According to PBE, ordered Ga0.5Al0.5P (space group P-4m2) has a lattice constant a of 3.894 Å and a lattice constant c of 5.502 Å.

According to LDA, BInP2 (space group P3m1) (remark: doubtful: it includes the strain energy of another functional's geometry) has a formation energy of 0.1 eV per atom.

At the rev-vdW-DF2 level, 3R-MoS2 (space group R3m) (under -1% of biaxial strain in the (0001) plane) shows a calculated widest gap near the Fermi level of 0.918 eV and a calculated gap between filled and empty levels of 0.918 eV.

According to r²SCAN+D4, an Au substitutional on Mg (Au(Mg)) in MgN2Si (space group R-3m) (1 of 7 replaced) (remark: doubtful: it includes the strain energy of another functional's geometry) has a substitution energy of 7.6 eV.

At the r²SCAN+D3(BJ) level, the neutral Ga self-interstitial (Ga(i)) in AlGaIn2O6 (space group P-6m2) (30 atoms/cell) (remark: doubtful) shows a calculated widest gap near the Fermi level of 1.427 eV.

According to PBE, InAl4GaN6 (space group Cm) has an energy of mixing from InGa5N6 and InAl5N6 in the Cm structure of -3.840 meV/atom.

According to HSE06, a sheet of BN has a calculated band gap of 5.6 eV.

At the PBE+U level, Fe3GaO6 (space group R3) shows a largest spin moment on one atom of 4.249 μB.

According to HSE06, O2Ti (space group Pnma) has a calculated band gap of 4.7 eV. When O2Ti (anatase, I41/amd) is measured, the band gap is 3.2 eV (bulk value).

At the PBE+D3(BJ) level, a Pb substitutional on In (Pb(In)) (site 2 of 2) in ε-InSe (space group P-6m2) (+1.5% (0001) epitaxial strain, dopant fraction 1/16) shows a lattice constant a of 4.085 Å, a lattice constant c of 16.42 Å, a mean distance from the doped site to its 4 nearest neighbours of 2.861 Å and a change in volume per atom of 0.363 %.

At the PBEsol level, the (010) face of ordered ThSi0.5Ge0.5 (space group Pmc21) (17.6-Å-thick slab) shows a density of states within about 0.2 eV of the Fermi level of 0.796 states/eV per atom.

At the PBEsol level, the (11-20) face of N2SiZn (space group R3m) (6.1-Å-thick slab) shows an ionization energy of 5.7 eV.

At the PBEsol level, a neutral C vacancy (next to 6 Hf) in Hf3WC4 (space group R-3m) (32-atom cell, from the pure elements) (remark: doubtful: it includes the strain energy of another functional's geometry) shows a formation energy of 1.6 eV.

At the PBEsol level, the (100) surface of ZrO2 (space group Pca21) (5.3 Å film) shows an electron affinity of 3.6 eV. When ZrO2 (phase not stated) is measured, the electron affinity is 2.5 eV.

At the PET-OMat-S (machine-learned potential) level, a Sb substitutional on S (Sb(S)) (site 1 of 5) in SZn (space group Cm) (1 of 15 replaced) shows a substitution energy of 3.1 eV.

According to optB88-vdW, the (11-20) face of wurtzite GaP (3.8-Å-thick slab) has an electron affinity of 3.9 eV. Experiment gives GaP (F-43m) an electron affinity of 4 eV (300 K).

According to r²SCAN+rVV10, an As substitutional on Se (As(Se)) (next to 3 Mo) in MoSe4Ti (space group P-6m2) (25% As-doped) has a density of states within about 0.4 eV of the Fermi level of 0.545 states/eV per atom.

According to PBE, the (0001) surface of α-quartz SiO2 (space group P3121) (7.4 Å film) has a mean distance to the nearest neighbour of 1.601 Å, a distance between the film's outermost nuclei of 6.688 Å and a shortest distance between two atoms of 1.532 Å.

At the PBE0@PBE level, the (11-20) face of CaGaGeH (space group P3m1) (4.2-Å-thick slab) shows an electron affinity of 2.8 eV.

At the PBE level, a (100) film of SnSb (about 15 Å thick, with Ge for the outermost Sn) (remark: doubtful) shows a density of states within about 0.2 eV of the Fermi level of 0.411 states/eV per atom.

At the PBE level, HfTe2 (space group P-3m1) shows a density of states within about 0.4 eV of the Fermi level of 0.273 states/eV per atom.

According to HSE06@PBE, AsGa3P2 (space group P3m1) has a calculated widest gap near the Fermi level of 2.037 eV and a calculated gap between filled and empty levels of 2.037 eV.

According to MS2, the (100) face of SeTe (space group C2) (22.3-Å-thick slab) has an electron affinity of 4.8 eV.

According to MACE-MPA-0 (machine-learned potential), the (11-20) surface of Cd2AsCl (space group P3m1) (8.9 Å film) has a surface energy of 0.0 J/m².

At the PBE level, MoN2Nb (space group P3m1) shows a density of states within about 0.2 eV of the Fermi level of 0.335 states/eV per atom, a shear modulus (Hill average) of 213.6 GPa, a Young's modulus (Hill average) of 526.4 GPa, an elastic constant C11 of 567.2 GPa, an elastic constant C12 of 185.3 GPa and an elastic constant C13 of 186.3 GPa.

At the PBE+D3(BJ) level, an In substitutional on Sn (In(Sn)) in ordered Sn0.5Ge0.5Se2 (space group P-3m1) (1 of 4 replaced) shows a lattice constant a of 3.763 Å, a lattice constant c of 11.28 Å, a mean distance from the doped site to its 6 nearest neighbours of 2.722 Å and a change in volume per atom of -2.335 %.

At the WC level, a neutral Ge vacancy (V(Ge)) (site 2 of 2) in ordered Ge0.75Si0.25O2 (space group Immm) (36-atom host supercell, chemical potentials taken from the elemental phases) (remark: doubtful: it includes the strain energy of another functional's geometry) shows a formation energy of 10.8 eV.

According to r²SCAN, a neutral Sn vacancy (site 2 of 2) in Sn2SiGe3 (space group P3m1) (24-atom cell, from the pure elements) has a formation energy of 2.7 eV.

According to SevenNet-0 (machine-learned potential), a neutral Sr vacancy (V(Sr)) in H6MgSr2 (space group P-3m1) (27-atom host supercell, chemical potentials taken from the elemental phases) has a formation energy of 3.1 eV.

According to PET-OMAD-S (machine-learned potential), LaScGe2Si2 (space group P2) (remark: doubtful: the cell and its end members may not have kept one structure) has an energy of mixing from LaGeSi and ScGeSi in the I-4m2 structure of 49.69 meV/atom.

According to LDA, AlAs3Ga2 (space group Imm2) (remark: doubtful: it includes the strain energy of another functional's geometry) has a formation energy of -0.4 eV per atom.

According to revTPSS, the (111) face of vacancy-ordered double perovskite Cl6Cs2Sn (space group Fm-3m) (18.6-Å-thick slab) has an ionization energy of 6.9 eV.